| Formula | Case | Method | Minimum internuclear distance r_min(Y–C) [Å] | Distance between Y and N [Å] |
|---|---|---|---|---|
| gaseous YEt2(NH2)⁺ | doublet, rearranged, cation of: amidodiethylyttrium | ωB97X-D3(BJ) | 2.252 | 2.077 |